crystal, space group, theory, Ga–H nearest-neighbor distance [Å], Sr–H nearest-neighbor distance [Å]
SrGa2H2, "P-3m1, no. 164", DFT (r2SCAN), 1.67, 2.58